Calculated properties

SrCoTeO5 (C2/c) / r2SCAN+U / modulus of the Co atomic spin moment with SO coupling 2.48 μB
U3NpOs2 (Cm) / r2SCAN meta-GGA / modulus of the Np atomic spin moment with SO coupling 2.22 μB